Calculated properties

formula  system  theory  remark  ionization energy [eV]
ZrBrCl  Se substituting for Cl in a sheet, 25% Se  r2SCAN  doubtful  4.85